First-principles data

compound; space group; case; functional; result
hexagonal As3 Ba5; P63/mcm, no. 193; +4.5% biaxial strain in the (0001) plane, other dimensions held; DFT-r2SCAN; "average nearest-neighbor distance 3.467 Å; shortest As–neighbor distance in the first coordination shell 3.410 Å; maximum first-shell As–neighbour separation r_max 3.637 Å"
Ti2NbS3Te3; P3m1; on the lattice of Hf2NbS3Te3; r2SCAN+D3(BJ); "average nearest-neighbor distance 2.622 Å; mean Ti-site bond distance (CN = 6) 2.624 Å"